PET-OMAD-S (machine-learned potential) gives ordered InP0.5As0.5 [P-4m2] ((001)-plane biaxial strain: +1%) an energy relative to the unstrained cell of 1.226 meV/atom and a mean in-plane stress, positive in tension of 0.728 GPa.
PET-OMAD-S (machine-learned potential) predicts that NaLiTaNbO6 [R3] ((11-20)-plane biaxial strain: -1.5%) has an energy relative to the unstrained cell of 3.941 meV/atom and a mean in-plane stress, positive in tension of -3.807 GPa.
PBE+D3(BJ) gives Ga6AlN3As4 [R3m] ((0001)-plane biaxial strain: +1%) an energy relative to the unstrained cell of 1.901 meV/atom and a mean in-plane stress, positive in tension of 1.669 GPa.
r²SCAN predicts that B3V3N8 [P-6] (uniaxial [1-100] strain of -4.5%, laterally clamped) has an energy relative to the unstrained cell of 23.31 meV/atom and a uniaxial stress, positive in tension of -16.52 GPa.
PET-OMat-S (machine-learned potential) predicts that Re3B [Cmcm] (uniaxial [010] strain of +3%, laterally clamped) has an energy relative to the unstrained cell of 16.57 meV/atom and a uniaxial stress, positive in tension of 13.71 GPa.
MACE-MPA-0 (machine-learned potential) gives a 2D sheet of CdSiSeTe2 (uniaxial strain of +1% in the sheet plane, transverse to the shortest primitive vector, no Poisson relaxation) an energy relative to the unstrained cell of -3.690 meV/atom and a uniaxial stress, positive in tension of -1.308 N/m.
EAM (force field) gives Fe3PdNi2 [C2/m] ((001)-plane biaxial strain: +1%) an energy relative to the unstrained cell of 1.892 meV/atom and a mean in-plane stress, positive in tension of 2.481 GPa.
PBEsol gives Ag2Ga2SeS3 [P1] ((001) biaxial strain, ε_∥ = +2.4%, ε_⊥ = 0) an energy relative to the unstrained cell of 8.295 meV/atom and a mean in-plane stress, positive in tension of 2.697 GPa.